[PET-OMAD-S (machine-learned potential)] CdHgTe2 (P3m1): lowest optical phonon frequency at Γ (imaginary shown as negative) = 19.35 cm^-1